When In2TlI3 in P-3m1, No. 164 is calculated with hybrid DFT (HSE06), the theoretical energy gap is 1.48 eV.
We ran hybrid DFT (HSE06) on SrHf(BO3)2 in R-3 and found that its theoretical energy gap is 7.10 eV.